| Compound | Symmetry | Theory | Result |
|---|---|---|---|
| ReTi$_{15}$S$_{32}$ | Cm | r2SCAN | heat of formation -1.41 eV/atom |
| ZnRh$_{4}$Sc$_{3}$(11$\bar{2}$3) slab | R$\bar{3}$m | r2SCAN | surface energy σ 1.98 J/m^2 |